crystal, system, theory, remark, "log10 of the reactive sticking coefficient at 300 °C, neglecting site blocking by the layer"
(CH3)3CNH2* → CH3C(CH2)(CH3)NH2* + H* on EtCp-precovered Rh(111) (1.9 EtCp/nm²), 1.57 nm² cell, harmonic transition-state theory on RPBE//rev-vdW-DF2, "any barrier to entering the layer is left out; may be too fast, as any rise to the separated fragments isn't counted", -16.5
dissociation step O2(a) → 2 O(a) over Ru(0001) with an adlayer of 9.8 CO per nm², 1.02 nm² cell, harmonic transition-state theory on rev-vdW-DF2, this method missed its lab check on clean surfaces' barriers; any barrier to entering the layer is left out, 0.0
elementary step HCOOH* → CHOH* + O* on I-covered Mo(110) with 5.3 preadsorbed I atoms per nm², 1.12 nm² cell, harmonic transition-state theory on RPBE//rev-vdW-DF2, any barrier to entering the layer is left out, -9.4
elementary step CH3OH* → CH2OH* + H* on O-covered Ir(111) with 9.7 preadsorbed O atoms per nm², 1.03 nm² cell, harmonic transition-state theory on rev-vdW-DF2, "this method missed its lab check on clean surfaces' barriers; the barrier may be too high, as the path starts above the reactants' lowest state; the layer rearranges into a higher form than its reference, and a lower one may exist; the search may have missed a lower arrangement of the layer", -9.1